(0001)-oriented β-Si3N4 with a mixed surface termination of F (6.0 per nm²) and NH (6.0 per nm²), ligand transfer F* + HBr → Br* + HF, which hands Br to a top Si atom (originally bonded to 3 N and 1 F), surface area of 1.50 nm² per cell; RPBE//r²SCAN+rVV10 (remark: r2SCAN+rVV10 missed its lab check on barriers); activation barrier (from the adsorbed state): 2.16 eV; transition-state energy (relative to the separated reactants): 2.26 eV; reverse barrier (from the adsorbed products): 1.39 eV; overall barrier (largest rise from any state to a later one, desorption included): 2.26 eV